Computed values

compound & space group & functional & share of the lattice thermal conductivity that is tunnelling between modes at 300 K by the Boltzmann equation in r2SCAN+U [%] & mean width of the phonons, as a share of their frequency, in r2SCAN+U at 300 K [%] \\
\hline
manganese(II,III) oxide & I4$_1$/amd, no. 141 & Boltzmann equation in r2SCAN+U & 4.00 & 1.5 \\